{"formula": "CaLa2SnN", "sg": "P4/mmm", "case": "neutral La vacancy, 30-atom cell, from the pure elements", "xc": "r2SCAN+rVV10+SOC", "E_f [eV]": 1.46}
{"formula": "LaYNi4Sn2", "sg": "P-6m2, No. 187", "case": "copper-for-nickel substitution (next to 1 La, 4 Ni, 3 Sn and 3 Y), 1 in 16", "xc": "DFT (r2SCAN)", "DOS within ~0.4 eV of EF [states/eV per atom]": 0.692}
{"formula": "BaMgZn2Al2", "sg": "P-3m1", "case": "Ga substituting for Zn, 1 in 8", "xc": "DFT-PBEsol", "DOS within ~0.4 eV of EF [states/eV per atom]": 0.465}
{"formula": "Hf2Ni12P7", "sg": "P-6, No. 174", "case": "titanium-for-hafnium substitution (15-fold site), 1 in 4", "xc": "DFT-PBEsol", "substitution energy E_sub [eV]": 0.42}